{"compound": "Sn2KRbO3", "space_group": "R-3m, rhombohedral", "system": "(0001)-plane biaxial strain: +1%", "method": "SevenNet-0+D3(BJ) (machine-learned potential)", "remark": "without LO-TO splitting", "highest zone-center phonon frequency [cm⁻¹]": 595}